Calculated properties

- β-trisilicon tetranitride in P6₃/m, hexagonal, substitutional Sb on the N site, 3-coordinate N site, mean N–Si bond length 1.74 Å, spin-only moments 0 μB (charge -2) and 1 μB (charge -3): DD-r2SCAN (remark: it has rearranged away from the named sites; one charge is never the lowest (negative U); such values missed their lab check) relaxation energy in charge state -2, from the equilibrium geometry of charge state -3 1.24 eV, Huang–Rhys factor S for relaxation in charge state -2 from the geometry of charge state -3 44, effective phonon energy ħΩ in charge state -2, along the -2/-3 configuration coordinate 25 meV, relaxation energy in charge state -3, from the equilibrium geometry of charge state -2 0.92 eV, Huang–Rhys factor S for relaxation in charge state -3 from the geometry of charge state -2 31, effective phonon energy ħΩ in charge state -3, along the -2/-3 configuration coordinate 24 meV
- bare molybdenum(110), phenol adsorbed, 1.12 nm² supercell, gas pressure 10 Pa: transition-state theory on rev-vdW-DF2//r2SCAN+rVV10 (remark: this method missed its lab check on desorption) log10 of the fractional coverage of physisorbed or chemisorbed intact molecules in equilibrium with the gas at 250 °C, not counting reactions 0.0
- non-crystalline Ga₂O₃, O atom (neighbours Ga at 1.88 Å (which has 4 O), Ga at 1.91 Å (5 O), Ga at 2.01 Å (5 O); 2.56 Å from the defect) at an O vacancy (charge +1; the missing O was bonded to 3 Ga; nearest metals Ga at 1.7 Å, Ga at 2.0 Å, Ga at 2.8 Å, Ga at 3.1 Å and Ga at 3.4 Å): LAK on r2SCAN geometries (remark: a learned potential made the glass; it may ionize in a larger cell; this form is never the stable one in HSE06) local s spin magnetization inside the PAW sphere 0.021 electrons, p-electron spin moment of the atom within its PAW sphere 0.055 electrons
- Ca-Zr co-doped wurtzite AlN with 8.33% Ca and 8.33% Zr on the cation sites, (0001) film, -3% epitaxial strain, one Al₄₀Ca₄Zr₄N₄₈ SQS supercell: r2SCAN+rVV10 mean Z* of N normal to the c axis -2.65 e, average cc component of the Born effective charge tensor of N -2.79 e
- Al(CH₃)BrCl on Al-terminated Al₃Ta(110): r2SCAN+rVV10//rev-vdW-DF2 (remark: the same calculation in rev-vdW-DF2 missed its lab check) binding energy to the surface (negative if bound) -2.18 eV, energy of formation from Al(s), HBr(g), CH₄(g), HCl(g) and H₂(g) -3.73 eV
- amorphous In-Zn oxide (In:Zn = 1:2), O atom (bonded to 2 In and 2 Zn; 2.71 Å from the defect) at interstitial H (charge -1; as a hydroxyl; nearest metals In at 2.6 Å, Zn at 2.7 Å, In at 2.8 Å, Zn at 2.8 Å and Zn at 2.9 Å): LAK on r2SCAN geometries (remark: such values missed their lab check; a learned potential made the glass; metals trap two of the electrons, and in HSE06 such forms are almost never as stable as charge +1; includes a lasting rearrangement of the glass) C_Q(¹⁷O) 1.53 MHz
- 3C-carborundum in F4̄3m, cubic, substitutional Be on the C site, charge state 0, 2 unpaired spins: r2SCAN + T-matrix and Boltzmann transport (remark: this method missed its lab check; leaves out scattering by the defect's spin or reorientation; may not be converged in the phonon mesh) defect density required to reduce the lattice thermal conductivity by 10% at 300 K 2e+18 cm⁻³, defect density required to reduce the lattice thermal conductivity by 50% at 300 K 3.7e+19 cm⁻³
- substitutional N on the O site in amorphous Ga-Zn-O (Ga:Zn = 5:1), 3-fold O site, pre-defect bonds to Ga of 1.81/1.87/1.96 Å: DD-PBE0 (remark: a learned potential made the glass; not checked against measurements, and a related check on crystals missed; one site in one model) energy change on filling the oxygen vacancy from ½N₂ (charge 0 before and -1 after, Fermi level at the conduction band edge, negative if favourable) -0.90 eV, energy change on filling the oxygen vacancy from ½N₂ (charge +2 before and -1 after, Fermi level at the conduction band edge, negative if favourable) -3.66 eV
- the aqueous reaction HF + GeH(OH)3 → H2 + GeF(OH)3, undissociated molecules at 1 mol/L in pure water, no explicit solvent: r2SCAN-D4/SMD//B3LYP-D4 (remark: checked against only a few measurements; the continuum hydrates HF too weakly) ΔG_rxn at 25 °C -46.0 kJ/mol
- gas-phase dissociation AsH2(OMe)⁻ → AsH(OMe)⁻ + H: ωB97M-V//ωB97X-D3(BJ) (remark: not checked against measurements; the ion is at best metastable) ΔE of dissociation at 0 K 1.53 eV
- the 180° domain wall on (010) in polar orthorhombic (Pca21) Hf0.5Zr0.5O2, with the tetragonal pattern kept and the polar layers shifted by half a cell, cations ordered in planes that alternate along c: LDA on r2SCAN+rVV10 geometries (remark: not checked against measurements) domain wall energy per unit area 344.2 mJ/m², barrier to translate the whole wall by one step with each O remaining in its original cation tetrahedron 97.4 mJ/m²
- (La, Al) co-doped Ruddlesden-Popper Sr₄Ti₃O₁₀ (1 La on Sr sites and 1 Al on Ti sites per 2 formula units), most favorable arrangement found, C2 symmetry, no external stress: r2SCAN+rVV10 (remark: not checked against measurements) theoretical bandgap 2.26 eV
- tetragonal (P42/nmc) HfO2 with Al on 3.12% of the cation sites, Sc on 3.12% of the cation sites and compensating vacancies on 1.56% of the O sites, stress-free, one quasi-random Hf30AlScO63 cell: LDA (remark: not checked against measurements; the tetragonal cell is distorted, and is tetragonal only on average) pseudocubic short-axis length 5.010 Å, intermediate pseudocubic lattice constant 5.026 Å, longest pseudocubic lattice parameter 5.101 Å
- magnesium monoxide in Fm3̄m, cubic, interstitial O, charge +1, spin 1/2, about C2h symmetry, nucleus: O with 6 Mg at 2.09 to 2.17 Å, 2.43 Å from the atom with the most spin, mean of 2 alike: HSE06 atomic p spin population ρp (PAW sphere) 0.036 electrons
- gas-phase InF₃ + AlH₃ ligand-exchange product complex before dissociation into InHF₂ and AlH₂F, calculated as a singlet: ωB97X-D3(BJ) Mayer bond order of the extra fluorine–aluminum bond connecting the two reactant fragments 0.76, Hirshfeld partial charge summed over the first reactant's atoms -0.21 e
- bare TiN(100) surface, (diethylamino)trimethylsilane adsorbed, A = 1.16 nm² per cell: transition-state theory on rev-vdW-DF2//r2SCAN+rVV10 (remark: not checked against measurements) Arrhenius activation energy Ea,des for desorption of the intact molecule, T = 250 °C 0.69 eV, lg(k_des/s⁻¹), molecular desorption, T = 150 °C 11.1, lg(k_des/s⁻¹), molecular desorption, T = 250 °C 12.7
- zinc blende Ga0.75Sc0.25N with Lu on 8.33% of the cation sites, stress-free, one quasi-random Ga32Sc12Lu4N48 cell: PBEsol (remark: not checked against measurements) unit-cell parameter a 4.634 Å
- SiCl₃CH₂CHCH₂* → CH₂CHCH₂* + SiCl₃* over Ni-terminated δ-Ni₂Si (100) (b < a < c): optB88-vdW//rev-vdW-DF2 (remark: not checked against measurements) reaction energy E_rxn, non-interacting separate adsorbates -0.63 eV
- amorphous InGaZnO₄ with a low mass density of 5.53 g cm⁻³, Ga atom (neighbours O at 1.81, 1.83, 1.84 and 1.86 Å; nearest metal Zn at 3.03 Å), non-defective cell, melt-quench realization 1: r2SCAN ΔSCF (remark: not checked against measurements; a learned potential made the glass) ΔEB(Ga 2p) with respect to the pristine-film Ga average -0.70 eV
- SiCl₂CH₃(ads) on IrSi(011) (b < a < c setting) with outermost Si layer: optB88-vdW//rev-vdW-DF2 (remark: the same calculation in rev-vdW-DF2 missed its lab check) formation energy (gas-phase reference states: CH₄, SiH₄, HCl, H₂) -3.06 eV
- non-crystalline In₂O₃, O atom (bonded to 3 In; 3.48 Å from the defect) at interstitial H (charge -1; as a hydroxyl; nearest metals In at 2.7 Å, In at 2.7 Å, In at 2.8 Å, In at 3.0 Å and In at 3.1 Å): HSE06 on r2SCAN geometries (remark: such values missed their lab check; a learned potential made the glass; it may ionize in a larger cell; metals trap two of the electrons, and in HSE06 such forms are almost never as stable as charge +1) C_Q(¹⁷O) 4.90 MHz
- Ba5Pb3 in I4/mcm, r2SCAN structure: r2SCAN+SOC (remark: the structure isn't fully relaxed) ρ₀λ product along a (constant mean free path approximation) 89.1 ×10⁻¹⁶ Ω m², ρ₀λ product along c (constant mean free path approximation) 240 ×10⁻¹⁶ Ω m², resistivity-mean free path product ρλ in the constant-λ approximation (from the orientationally averaged conductivity) 113 ×10⁻¹⁶ Ω m²
- gaseous InHCl2, name: dichlorohydridoindium: binary-encounter-Bethe (BEB) theory on Hartree-Fock orbitals with an ωB97M-V threshold (remark: not checked against measurements) total electron-impact ionization cross section Q_ion(12 eV) 0.0677 Å², total electron-impact ionization cross section Q_ion(15 eV) 1.36 Å², total electron-impact ionization cross section Q_ion(20 eV) 3.94 Å², total electron-impact ionization cross section Q_ion(30 eV) 7.08 Å², total electron-impact ionization cross section Q_ion(50 eV) 9.71 Å², total electron-impact ionization cross section Q_ion(70 eV) 10.2 Å²
- gas-phase reaction SnCl2(AsH3) → SnCl2 + AsH3: a collision-limit estimate on ωB97M(2)//PBE0-D3(BJ) (remark: not checked against measurements) upper-bound log10 k(p→∞) at 200 °C, with k in s⁻¹ 12.9
- gas-phase dissociative ionization e⁻ + GaCl2(NEtMe) → GaCl2 + NEtMe⁺ (rearranged) + 2 e⁻: r2SCAN-D4//ωB97X-D3(BJ) (remark: not checked against measurements) thermochemical reaction threshold ΔE(0 K) 8.24 eV
- a-In-Zn-O (cation ratio In:Zn = 1:5), O atom (neighbours Zn at 2.03 Å (which has 4 O), In at 2.15 Å (5 O), In at 2.21 Å (5 O), In at 2.28 Å (6 O); 2.7 Å from the defect) at an O vacancy (charge 0; the missing O was bonded to 1 In and 3 Zn; nearest metals Zn at 1.7 Å, Zn at 1.8 Å, Zn at 2.1 Å, In at 2.2 Å and Zn at 2.9 Å): LAK on r2SCAN geometries (remark: such values missed their lab check; a learned potential made the glass; it may ionize in a larger cell) C_Q(¹⁷O) -1.21 MHz, asymmetry parameter of the nuclear quadrupole interaction 0.47
- α-cristobalite SiO2(101) with 4.9 single silanols per nm², C atom (in a molecule with no bond to the surface; bonded to 2 H, C and Si) of intact adsorbed (3-aminopropyl)triethoxysilane, coverage 0.61 per nm²: r2SCAN ΔSCF on r2SCAN+rVV10 geometries (remark: its lab check passed, but had no case like this) C 1s XPS peak position on a binding-energy scale zeroed at the adsorbate-free surface's vacuum level and calibrated with one measured line 289.81 eV
- yttrium- and tantalum-codoped HfO₂, space group Pbcn (No. 60), cation-site fractions 6.25% Y and 6.25% Ta, no applied stress, one SQS realization with cell contents Hf₂₈Y₂Ta₂O₆₄: LDA (remark: not checked against measurements) pseudocubic short-axis length 4.901 Å, intermediate pseudocubic lattice constant 5.149 Å, longest pseudocubic lattice parameter 5.638 Å
- five-coordinate site of ScF₃(100), reaction Sc* + 3 F* + H(Me2amd)(g) → Sc vacancy + ScF2(Me2amd)(g) + HF(g) (Me2amd = N,N'-dimethylacetamidinate) at a top Sc atom (originally bonded to 5 F), surface area of 1.62 nm² per cell: r2SCAN+rVV10 (remark: this method missed its lab check on which materials etch; the vacancy's form may be peculiar to r2SCAN+rVV10) ΔE_rxn per atom removed (overall reaction) 5.31 eV
- an isolated pair of neutral Se and Rb atoms, lowest electronic state found, relative to the separate atoms: scalar-relativistic LDA (remark: not checked against measurements) interaction energy at a separation of 0.7 Å 625.0 eV, interaction energy at a separation of 0.8 Å 379.3 eV, interaction energy at a separation of 0.9 Å 243.7 eV, interaction energy at a separation of 1 Å 161.6 eV, interaction energy at a separation of 1.1 Å 108.1 eV, interaction energy at a separation of 1.2 Å 72.18 eV
- hexagonal close-packed elemental ruthenium, substitutional Mo dopant: PBEsol (remark: this method missed its lab check) ΔEf at a hydrostatic volume change ΔV/V0 = -1.5% 61 meV, ΔEf at a hydrostatic volume change ΔV/V0 = +1.5% -59 meV, formation energy relative to the unstrained crystal at -2% biaxial strain in the (001) plane 111 meV, formation energy relative to the unstrained crystal at +2% biaxial strain in the (001) plane -100 meV, strain-induced shift in formation energy, uniaxial stress along [100], ε = -1% 19 meV, strain-induced shift in formation energy, uniaxial stress along [100], ε = +1% -19 meV
- AlHCl₂ adsorbed on the Al/Ir-terminated IrAl(110) surface: optB88-vdW//rev-vdW-DF2 (remark: the same calculation in rev-vdW-DF2 missed its lab check on binding energies; a bond is so stretched that an adsorbate may be little more than its pieces) Gibbs adsorption energy within the harmonic approximation at 200 °C and 10 Pa -1.68 eV, Gibbs adsorption energy within the harmonic approximation at 300 °C and 10 Pa -1.43 eV, Gibbs adsorption energy within the harmonic approximation at 400 °C and 10 Pa -1.18 eV